DFT results

Q: What does r2SCAN+rVV10 give for amorphous HfO2 bearing 6.7 OH per nm², with adsorbed B2H6 (molecular adsorption, coverage 0.84 nm⁻²) (remark: one small patch, and a learned potential made the glass)?
A: The shortest non-bonded adsorbate H to surface Hf distance is 2.85 Å and the largest change in B–H bond distance upon adsorption is 0.006 Å.